Simulation summary

Task: estimate the HSE06 on r2SCAN geometries result for an O atom (bonded to 1 In, 1 Ga and 2 Zn; 2.74 Å from the defect) at an O vacancy holding two H (charge 0; as two H on metals; the missing O was bonded to 1 Ga and 2 Zn; nearest metals Zn at 1.5 Å, Zn at 2.7 Å, Zn at 2.8 Å, Zn at 3.5 Å and Ga at 3.5 Å) in glassy InGaZnO4 (remark: such values missed their lab check; a learned potential made the glass; the structure isn't a minimum in HSE06; includes a lasting rearrangement of the glass).
Answer: electric quadrupole coupling constant C_Q of the O-17 nucleus -1.56 MHz